Computed values

gaseous GeMe3(OMe)⁺ (doublet, cation of: methoxytrimethylgermane) was studied in ωB97X-D3(BJ), where its distance from central Ge to ligand C equals 1.923 Å, its distance between Ge and O equals 1.999 Å, its smallest ∠(C–Ge–C) equals 117 degrees, its largest angle subtended at Ge by two C atoms equals 118 degrees, its smallest angle between Ge–C and Ge–O bonds at the same Ge atom equals 97 degrees and its max. bond angle C-Ge-O equals 104 degrees.
gaseous GePhCl3 was studied in PBE0-D3(BJ), where its distance from the central Ge to the ligand C atom equals 1.915 Å, its distance from the central Ge to the ligand Cl atom equals 2.135 Å, its intrinsic atomic orbital charge on the central Ge equals 1.03 e and its Bader partial charge on the Ge centre equals 1.87 e.
Within ωB97X-D3(BJ), gaseous GeEtCl⁺ (doublet, cation of: chloro(ethyl)germanium) is found to have a distance from central Ge to ligand C of 2.043 Å, a distance between Ge and Cl of 2.080 Å and a C–Ge–Cl valence angle of 111 degrees.
Within ωB97X-D3(BJ), gaseous GeMe2(NH2) (name: amidodimethylgermanium) is found to have a distance from central Ge to ligand C of 1.966 Å, a distance between Ge and N of 1.852 Å, a ∠C–Ge–C of 111 degrees and a C–Ge–N valence angle of 105 degrees.
Within PBE0-D3(BJ), gaseous Ge(iBu)Cl3 is found to have a distance from the central Ge to the ligand C atom of 1.935 Å, a distance from the central Ge to the ligand Cl atom of 2.138 Å, an intrinsic atomic orbital charge on the central Ge of 1.02 e and a Bader partial charge on the Ge centre of 1.84 e.
gaseous GeMeBr3 (name: tribromo(methyl)germane) was studied in ωB97X-D3(BJ), where its distance between Ge and C equals 1.926 Å, its distance from central Ge to ligand Br equals 2.279 Å, its ∠Br–Ge–Br equals 108 degrees and its Br–Ge–C valence angle equals 111 degrees.
Within ωB97X-D3(BJ), gaseous GeMe(OMe)3⁺ (doublet, cation of: trimethoxy(methyl)germane) is found to have a distance from central Ge to ligand C of 1.903 Å, a minimum center–ligand bond length r(Ge–O) of 1.723 Å, a longest centre–ligand distance r_max(Ge–O) of 2.018 Å, a smallest angle between Ge–C and Ge–O bonds at the same Ge atom of 101 degrees, a max. bond angle C-Ge-O of 124 degrees and a smallest ∠(O–Ge–O) of 95 degrees.
Within ωB97X-D3(BJ), gaseous GeMeF3⁻ (doublet, anion of: trifluoro(methyl)germane) is found to have a distance between Ge and C of 1.975 Å, a minimum center–ligand bond length r(Ge–F) of 1.788 Å, a longest centre–ligand distance r_max(Ge–F) of 1.879 Å, a smallest angle between Ge–C and Ge–F bonds at the same Ge atom of 96 degrees, a max. bond angle C-Ge-F of 103 degrees and a smallest ∠(F–Ge–F) of 93 degrees.